a shorted capacitor of polar (Pca21) Hf0.5Zr0.5O2 (001) between Ti-ended TiN(111) electrodes, 8 cation planes thick, ordered alloy, rock-salt TiN strained to fit the film, abrupt single-domain model, polarization counted from cubic fluorite, with Mo in place of the metal of the electrode's first plane at its top interface by LDA on r2SCAN+rVV10 geometries (remark: not checked against measurements) => difference in electron barrier height averaged over both contacts (upward minus downward polarisation) 0.51 eV, ΔE (Pup state minus P_down state) -0.97 J/m2